DFT results

Crystal, Symmetry, Case, Functional, Remark, Result
blossite (copper pyrovanadate), -, oxygen 1s core state, HSE06, -, core-level binding energy referenced to the VBM 526.83 eV
TmCrO₄, "I4₁22, tetragonal", -, r²SCAN+U and HSE06, signs depend on the cell's orientation, piezoelectric stress coefficient e14 0.13 C/m2
BaYAuTeSe₂, "Cmcm, orthorhombic", CB electrons, r²SCAN+SOC, "The undoped crystal's own electrons and holes change the coefficient by 10 μV/K or more up to 10¹⁸ per cm³ at 900 K, and the second set's often at heavier doping and lower temperature too. Those values hang on the gap, and on giving electrons and holes the same relaxation time. r2SCAN usually makes a gap too narrow. HSE06 gives these bands a gap of 1.43 eV", thermoelectric power at 900 K and a carrier density of 1e+18 cm⁻³ -622 μV/K; thermoelectric power at 900 K and a carrier density of 1e+19 cm⁻³ -462 μV/K; thermoelectric power at 900 K and a carrier density of 1e+20 cm⁻³ -267 μV/K; thermoelectric power at 900 K and a carrier density of 1e+21 cm⁻³ -94 μV/K
BiRhO₃, "Pnma, orthorhombic", -, HSE06+SOC, -, "σa/τ (undoped, 900 K) 0.00077 ×10¹⁸ per Ω m s; σb/τ (undoped, 900 K) 0.00050 ×10¹⁸ per Ω m s; σc/τ (undoped, 900 K) 0.00065 ×10¹⁸ per Ω m s"